First-principles data

With GGA-PBE, we obtain for ilmenite-type MnNiO3 (+4.5% uniaxial strain along [1-100], other dimensions held) (remark: not the ground state; doubtful) a CBM effective mass of 2.36 mₑ.
Calculations on TaSbO5 [I4mm] with r2SCAN meta-GGA yield a CBM effective mass of 0.94 mₑ.
With GGA-PBE, we obtain for monoclinic SnWO5 [Pc, monoclinic] a CBM effective mass of 0.52 mₑ.
With GGA-PBE, we obtain for monoclinic Y2HfGeO7 [Cm, monoclinic] a CBM effective mass of 0.57 mₑ.
Calculations on alpha-CsSO2F [Pnma] (-1% biaxial strain in the (001) plane) with WC yield a CBM effective mass of 3.88 mₑ.
Calculations on trigonal ordered Ga0.5Al0.5N [P3m1, trigonal] with GGA-PBE yield a CBM effective mass of 0.26 mₑ.
Calculations on In2AlGaO6 [R-3] (at 15 GPa) with GGA-PBEsol yield a CBM effective mass of 0.24 mₑ.
Calculations on tetragonal KLaSn2O6 [P4/mmm, tetragonal] with PBE+U yield a CBM effective mass of 0.21 mₑ.
Calculations on MgSc2O4 [I4/mmm] (on the lattice of MgY2O4) with r2SCAN meta-GGA yield a CBM effective mass of 0.90 mₑ.
With GGA-PBEsol, we obtain for bixbyite Y2O3 (+2.4% biaxial strain in the (001) plane, other dimensions held) a CBM effective mass of 0.50 mₑ.
Calculations on monoclinic HfSSe [C2/m, monoclinic] (+2.25% shear strain between [010] and [001]) with RPBE yield a CBM effective mass of 0.42 mₑ.
Calculations on monoclinic ScNbO4 [P21, monoclinic] with GGA-PBEsol (remark: doubtful) yield a CBM effective mass of 2.41 mₑ.
With GLLB-SC, we obtain for 4H-SiC [P63mc, hexagonal] a CBM effective mass of 0.36 mₑ. When it is measured, the electron mass is 0.36 m_e (4H, 300 K).
With GGA-PBEsol, we obtain for Au2GeS3 [Cc] (remark: doubtful: the gap is so narrow that the bands may be inverted) a CBM effective mass of 0.18 mₑ.
Calculations on tetragonal PbCaHf2O6 [I-42m, tetragonal] with GGA-PBE (remark: doubtful) yield a CBM effective mass of 0.45 mₑ.
Calculations on HfCl4 [P2/c] with PBE+D3(BJ) yield a CBM effective mass of 2.79 mₑ.